Relaxed structures from a DFT study of a free-standing (100) film of 5 cation layers cut from cubic (Fm-3m) ZrO2; bare

They can include metastable forms, forms that only their symmetry keeps from distorting, and reference structures, such as a clean host or a free molecule. Many lattices were held, and may come from another functional. Learned potentials proposed many of the starting structures, and made any amorphous part.

A film (20 O and 10 Zr atoms), relaxed in r2SCAN+rVV10:
30
Lattice="5.0797 0 0 0 5.0797 0 0 0 26.1" pbc="T T F"
O 3.68 0.72 7.023
O 1.14 1.816 7.023
Zr 0.287 0.306 8.01
Zr 2.827 2.231 8.01
O 1.498 3.846 9.004
O 4.037 3.77 9.003
O 1.727 1.271 9.424
O 4.267 1.266 9.424
Zr 0.342 2.735 10.414
Zr 2.882 4.882 10.414
O 4.133 3.676 11.712
O 1.593 3.942 11.712
O 3.49 1.045 11.889
O 0.95 1.493 11.889
Zr 0 0.103 13.051
Zr 2.54 2.435 13.05
O 1.586 1.049 14.214
O 4.126 1.49 14.214
O 0.953 3.677 14.383
O 3.492 3.941 14.383
Zr 4.748 2.733 15.682
Zr 2.208 4.886 15.682
O 0.821 1.269 16.678
O 3.361 1.271 16.678
O 1.057 3.773 17.092
O 3.597 3.846 17.092
Zr 4.804 0.307 18.09
Zr 2.264 2.233 18.09
O 1.411 0.722 19.077
O 3.951 1.819 19.077
